Calculated properties

lead indium iodide Pb₂InI₅ [I4/mcm], (114)-oriented surface
functional: r2SCAN+rVV10
surface energy γ: 0.2 J m-2

Ag₂AlBS₄ [I4̄], Nᵢ defect
functional: the study of a defect (r2SCAN, against HSE06's band edges)
E_form (mid-gap Fermi level, growth conditions favoring the defect): 3.56 eV
midgap interstitial formation energy E_form relative to the elemental phase: 1.82 eV